Simulation summary

At the LDA level, SnIn3Ag3Sb (Pm, monoclinic) (ε_biax = +2.4% in the (010) plane, all other strains zero) shows a calculated band gap of 0.00 eV. According to MACE-MPA-0 (machine-learned potential), ordered InGa0.5Al0.5O3 (Cm, monoclinic) (+1.5% isotropic strain within the (001) plane) has an energy relative to the unstrained cell of 3.092 meV/atom and a mean in-plane stress, positive in tension of 2.562 GPa. According to r2SCAN+D3(BJ), Cu2SeBr2 (Pmmm, orthorhombic) (at a pressure of 1 GPa) has a calculated band gap of 0.00 eV. At the PET-MAD-S 1.6 (machine-learned potential) level, Al2Sc5N7 (R-3m, rhombohedral) shows a volume of 10.4 Å³ per atom.